Calculated properties

LAK on r2SCAN geometries gives an O atom (bonded to 3 In and 1 Zn at 2.03 to 2.24 Å) in InGaZnO4 in the amorphous phase (quenched sample no. 5, free of defects) (remark: such values missed their lab check; a learned potential made the glass) a ¹⁷O quadrupole coupling C_Q (eQV_zz/h) of 2.52 MHz.